Calculated properties

LaTeCl (P4/nmm) / HSE06 hybrid DFT / calculated band gap: 1.2 eV